Computed values

## amorphous SiO2 with 4.1 OH per nm², band of the bend of OH bonded to Si (mixed with the Si-O stretch of OH bonded to Si; motion of the slab's own bonds; one mode per cell) at the reacting site after the step O-H* + SiCl4 → O-SiCl3* + HCl, 1.5 nm² cell
rev-vdW-DF2 results
remark: such values missed their lab check in r2SCAN+rVV10; one small patch, and a learned potential made the glass; the product may have lower forms; less sure, as it couples to atoms that were held
harmonic wavenumber: 939 cm-1

## otherwise H-covered Si(111), band of the bend of SiH bonded to three Si (4 modes per cell) at the reacting site before the step SiH2Cl2(g) → SiHCl2* + H* (at two neighbouring top atoms (bare Si and bare Si)), 1.2 nm² cell
rev-vdW-DF2 results
harmonic wavenumber (intensity-weighted mean): 603 cm-1